Computed values

formula  case  functional  remark  iridium 4f7/2 electron binding energy below the Fermi level after calibration against a single experimental peak [eV]  Ir 4f7/2 BE shift from the substrate signal [eV]
bare Ir(111)  surface Ir atom (bonded to 9 Ir, and to N of the adsorbate; 0.1 Å above the adsorbate-free surface's top heavy atom; one of 2 alike) beside the adsorbed product of the step N2H4 → NH2* + NH2* (N2H4 dissociates at its N-N bond), coverage 0.98 per nm²  RPBE ΔSCF on r2SCAN+rVV10 geometries  the product may have lower forms  60.77  -0.04